Computed values

| compound | symmetry | system | method | remark | result |
|---|---|---|---|---|---|
| gaseous NiClBr⁺ | - | quartet, cation of: bromochloronickel | ωB97X-D3(BJ) | a ground state's spin is unsure | mode 1 harmonic frequency (4 modes sorted low to high) 27 cm^-1; mode 2 harmonic frequency (4 modes sorted low to high) 62 cm^-1; mode 3 harmonic frequency (4 modes sorted low to high) 186 cm^-1; mode 4 harmonic frequency (4 modes sorted low to high) 508 cm^-1 |
| reaction CH2N* → HCN* + H* on Si-terminated ZrSi2(021) (axes c < a < b) | - | - | RPBE//rev-vdW-DF2 | not checked against measurements | ΔE_rxn (species adsorbed separately) 0.31 eV |
| tungsten disilicide | I4/mmm | C11b-type structure, uniaxially strained normal to (110), without Poisson contraction | r2SCAN | - | P-wave modulus M at small strain 506 GPa |
| gaseous RhO(OH)2 | - | name: dihydroxooxorhodium | ωB97M-V//ωB97X-D3(BJ) | - | proportion of Rh 4d character in the vertically ionised molecular orbital 67 %; proportion of O 2p character in the vertically ionised molecular orbital 20 %; proportion of Rh 5s character in the vertically ionised molecular orbital 11 %; hole-orbital RMS radius (vertical ionisation) 1.3 Å |